Calculated properties

[HSE06] ZrSiO4 [I41/amd], vacancy of O, net spin 1 μB at charge +1 and 0 μB at charge 0 (remark: one charge is never the lowest (negative U)): mass-weighted displacement ΔQ between the charge states (+1/0) = 2.55 amu^½ Å, largest displacement of an atom between the charge states (+1/0) = 0.25 Å
[r2SCAN on HSE06 geometries] monoclinic ZrO2 [P2_1/c], N(O)-N(O) associate, charge +3, spin 1/2, on the O site with 3 Zr at a mean 2.09 Å and the O site with 3 Zr at a mean 2.09 Å, about C1 symmetry, nucleus: Zr with 5 O at 2.01 to 2.13 Å and 2 N at 2.30 to 2.36 Å, 2.3 Å from the atom with the most spin (remark: the isotropic part lacks core polarization; in a test radical the isotropic part was over 25% off the all-electron value): axial ⁹¹Zr hyperfine coupling b (A∥ = a + 2b) = -11.0 MHz
[r2SCAN] amorphous Ga-Zn-O with Ga:Zn = 5:1, O atom (bonded to 2 Ga and 1 Zn; 2.92 Å from the defect) at interstitial H (charge -1; as H on metal; nearest metals Ga at 1.5 Å, Zn at 2.0 Å, Ga at 3.0 Å, Ga at 3.3 Å and Ga at 3.3 Å) (remark: not checked against measurements; a learned potential made the glass; usually not the lowest form at this charge; includes a lasting rearrangement of the glass; without the cell's charged background, about 0.2 eV higher per unit of positive charge; with the core hole its sign may differ): initial-state O 1s binding-energy shift (relative to its element's mean in the defect-free film) = 0.01 eV, initial-state O 1s binding-energy shift (relative to the same atom without the defect) = 0.07 eV
[r2SCAN] an extra Ni atom in amorphous MgSiO3, Fermi level at mid-gap (remark: not checked against measurements; a learned potential made the glass): most stable charge state = 1 e
[RPBE] niobium adatom on tungsten (100) (remark: the same calculation in r2SCAN+rVV10 missed its lab check on metal adatoms): adsorption energy from the free atom (negative if bound) = -6.769 eV
[r2SCAN] amorphous Ga-Zn-O with Ga:Zn = 1:2, O atom (neighbours Ga at 1.83 Å (which has 4 O), Ga at 1.95 Å (5 O), Zn at 2.14 Å (4 O), Zn at 2.37 Å (5 O); 2.97 Å from the defect) at an O vacancy (charge +2; the missing O was bonded to 2 Ga and 1 Zn; nearest metals Zn at 2.8 Å, Ga at 2.9 Å, Ga at 3.0 Å, Zn at 3.0 Å and Ga at 3.3 Å) (remark: not checked against measurements; a learned potential made the glass; includes a lasting rearrangement of the glass; without the cell's charged background, about 0.2 eV higher per unit of positive charge; with the core hole its sign may differ): initial-state O 1s binding-energy shift (relative to its element's mean in the defect-free film) = 0.40 eV, initial-state O 1s binding-energy shift (relative to the same atom without the defect) = 0.54 eV
[DD-r2SCAN] h-BN [P63/mmc], interstitial H, net spin 1 μB at charge 0 and 0 μB at charge -1 (remark: one charge is never the lowest (negative U); such values missed their lab check): vertical emission energy if radiative (electron capture at charge 0) = 2.34 eV, vertical photoionization energy (electron release from charge -1) = 4.58 eV, vertical emission energy if radiative (hole capture at charge -1) = 2.15 eV, vertical photoionization energy (hole release from charge 0) = 4.40 eV
[unimolecular rate theory on CCSD(T)//PBE0-D3(BJ)] gaseous CuF, 10 Pa in 100 Pa of N2 (remark: the same calculation in ωB97M-V missed its lab check on main-group rates; a large T1 diagnostic; the program warned about an electronic state): log10 of an upper bound on the total one-step unimolecular decomposition rate in s⁻¹ (100 °C) = -49.7, log10 of an upper bound on the total one-step unimolecular decomposition rate in s⁻¹ (200 °C) = -37.8, log10 of an upper bound on the total one-step unimolecular decomposition rate in s⁻¹ (300 °C) = -30.0, log10 of an upper bound on the total one-step unimolecular decomposition rate in s⁻¹ (400 °C) = -24.6